Calculated properties

compound; space group; theory; remark; result
BiSm2O2; I4/mmm, #139; DFT-r2SCAN; has imaginary modes; phonon ω_min (imaginary modes negative) -23 cm-1
NaKGeF6; Pnma, #62; DFT-r2SCAN; has imaginary modes; "phonon ω_min (imaginary modes negative) -59 cm-1; maximum phonon frequency 663 cm-1; highest LO phonon frequency at Γ 663 cm-1"